Calculations on rupture of the Si–O linkage of SiF3-OSiH3 (a molecular model of SiO2) in water on attack by HO2⁻ (whose O–O linkage stays intact) (3 further explicit waters, etchant at 1 mol/L, associative path) with B3LYP-D4/C-PCM (remark: this method missed its lab check) yield a Gibbs free energy rise ΔG (25 °C, between the two barrier-defining points of ωB97M-V) of 58.9 kJ/mol.